Calculated properties

formula; symmetry; case; method; remark; electron affinity (EA) [eV]
TiSnS4; P21/c; (001) surface, 6.1 Å film; DFT-LDA; doubtful: the cells may differ in a second way, such as a distortion that only some of them made, so their differences needn't come from the stated change; 4.58